DFT results

Within rev-vdW-DF2, a WSe2 multilayer of 6 layers in the AbA BcB CaC BcB CaC AbA stacking order (sites lettered from the bottom, anions in capitals) (remark: not checked against measurements) is found to have a mean electrostatic potential at layer 2's atoms minus layer 1's (from the bottom) of -42.8 mV, a mean electrostatic potential at layer 3's atoms minus layer 2's (from the bottom) of -51.6 mV, a mean electrostatic potential at layer 4's atoms minus layer 3's (from the bottom) of 50.3 mV, a mean electrostatic potential at layer 5's atoms minus layer 4's (from the bottom) of -52.3 mV and a mean electrostatic potential at layer 6's atoms minus layer 5's (from the bottom) of -62.2 mV.